First-principles data

At the PBEsol + dilute-defect thermodynamics level, the Ru-Al compound Ru<sub>2</sub>Al<sub>3</sub> (space group I4/mmm) (0.2 atomic percent excess aluminum) (remark: the same calculation in r2SCAN missed its lab check on diffusion in compounds; a lower path may exist; uses lower magnetic states in which it wasn't relaxed) shows a Q<sub>eff</sub> (E<sub>f</sub> + E<sub>m</sub>) for diffusion via Ru interstitials, ⊥ c, 300 °C of 7.49 eV.